DFT results

freestanding (010)-oriented monoclinic HfO2 (P21/c) thin film with a thickness of 6 cation layers, H2O uptake: 4 per 26 Å² per face
functional: PBEsol on r2SCAN+rVV10 geometries
remark: the same calculation in r2SCAN+rVV10 missed its lab check
surface energy per unit area (mean of both faces, relative to the crystal and free H2O at 0 K): -1.14 J m-2
binding energy per adsorbed H2O relative to the pristine film (negative for favorable binding): -1.077 eV

freestanding (111)-oriented monoclinic ZrO2 (P21/c) thin film with a thickness of 5 cation layers, substitutional NH on O sites, 4 per side per 49 Å² cell
functional: LDA on r2SCAN+rVV10 geometries
remark: not checked against measurements
surface energy per unit area (mean of both faces, relative to the crystal and free NH3 and H2O at 0 K): 2.87 J m-2
relative energy (references: monoclinic P21/c bulk, free NH3 and free H2O, 0 K): 886.1 meV per cation
E_sub per O replaced by NH (referenced to the clean slab, NH3 consumed, H2O formed, negative if favored): 1.044 eV